Simulation summary

Crystal	Space group	Case	Theory	Result
ZrTa2C3	Immm	(001) surface, 19.3 Å film	DFT (PBE)	surface energy 3.7 J/m^2
TiMoN<sub>2</sub>	P-6m2, No. 187	neutral Mo<sub>Ti</sub>, 36-atom simulation cell, with respect to the elemental phases	PET-OMat-S (machine-learned potential)	E<sub>form</sub> 2.1 eV